Computed values

Ti$_{3}$WRu$_{4}$ in Pmmm by r2SCAN+SOC => D(E) averaged from about 0.2 eV below to about 0.2 eV above E$_{F}$ 0.793 states/eV per atom
PtNi$_{2}$Al in I-4m2 by HSE06 hybrid DFT => D(E) averaged from about 0.2 eV below to about 0.2 eV above E$_{F}$ 0.282 states/eV per atom, spin polarisation near the Fermi level -13.30 %, largest atomic spin magnetic moment 1.024 μB
RuPtO4 in Cmmm, -2.4% biaxial strain in the (001) plane by r2SCAN meta-GGA => D(E) averaged from about 0.2 eV below to about 0.2 eV above E$_{F}$ 0.611 states/eV per atom, energy difference ΔE with respect to the unstrained lattice 17.28 meV/atom, average in-plane stress (σ$_{xx}$ + σ$_{yy}$)/2 (tensile > 0) -11.12 GPa
NdOs2Al2B in P4/mmm by PBEsol+SOC (remark: doubtful) => D(E) averaged from about 0.2 eV below to about 0.2 eV above E$_{F}$ 2.647 states/eV per atom, largest atomic spin magnetic moment 0.013 μB
PbGe$_{9}$ in I-4m2 by optPBE-vdW => D(E) averaged from about 0.2 eV below to about 0.2 eV above E$_{F}$ 0.121 states/eV per atom
HfSe in P-6m2 by HSE06 hybrid DFT => D(E) averaged from about 0.2 eV below to about 0.2 eV above E$_{F}$ 0.059 states/eV per atom
SrAgZn in P4/nmm by HSE06 hybrid DFT => D(E) averaged from about 0.2 eV below to about 0.2 eV above E$_{F}$ 0.538 states/eV per atom
LaPdGa$_{2}$Si in I4mm by TM => D(E) averaged from about 0.2 eV below to about 0.2 eV above E$_{F}$ 0.332 states/eV per atom
PtAlSi in P4/nmm, on the lattice of PtGaSi by optB86b-vdW => D(E) averaged from about 0.2 eV below to about 0.2 eV above E$_{F}$ 0.393 states/eV per atom
MgY$_{2}$Cu in P4mm, at the lattice parameters of MgY$_{2}$Ag by LAK => D(E) averaged from about 0.2 eV below to about 0.2 eV above E$_{F}$ 1.189 states/eV per atom, Fermi velocity averaged over the Fermi surface 2.866 10⁵ m/s, largest atomic spin magnetic moment 0.000 μB
LuTiAl$_{6}$ in P-6m2 by HSE06 hybrid DFT => D(E) averaged from about 0.2 eV below to about 0.2 eV above E$_{F}$ 0.325 states/eV per atom
TaTiSi$_{2}$ in Amm2, at the lattice parameters of ZrTiSi$_{2}$ by HSE06 hybrid DFT => D(E) averaged from about 0.2 eV below to about 0.2 eV above E$_{F}$ 0.514 states/eV per atom, Fermi velocity averaged over the Fermi surface 4.598 10⁵ m/s
Re$_{2}$CoGa in F-43m by WC => D(E) averaged from about 0.2 eV below to about 0.2 eV above E$_{F}$ 0.488 states/eV per atom, Fermi velocity averaged over the Fermi surface 2.984 10⁵ m/s, spin polarisation near the Fermi level 8.83 %, largest atomic spin magnetic moment 1.283 μB
Sm$_{2}$ZnGa in P4/mmm by DFT (PBEsol) => D(E) averaged from about 0.2 eV below to about 0.2 eV above E$_{F}$ 4.025 states/eV per atom, Fermi velocity averaged over the Fermi surface 0.720 10⁵ m/s, spin polarisation near the Fermi level 86.06 %, G$_{H}$ 27.26 GPa, Hill Young's modulus E$_{H}$ 68.28 GPa, stiffness matrix element C11 64.27 GPa
SrCaZnGa in F-43m, at the lattice parameters of SrCaMgGa by HSE06 hybrid DFT => D(E) averaged from about 0.2 eV below to about 0.2 eV above E$_{F}$ 0.561 states/eV per atom
Al$_{3}$Zr in P4/mmm, at the lattice parameters of Mg$_{3}$Zr by DFT (PBEsol) => D(E) averaged from about 0.2 eV below to about 0.2 eV above E$_{F}$ 0.802 states/eV per atom, Fermi velocity averaged over the Fermi surface 4.186 10⁵ m/s